DFT results

Q: What does CAM-B3LYP give for KNaSrCaBr6 in R3?
A: The calculated band-gap energy is 8.46 eV.

Q: What does HSE06 give for Mg4CdZnS6 in P2/m (external pressure of 2 GPa)?
A: The electron band mass is 0.31 m_e.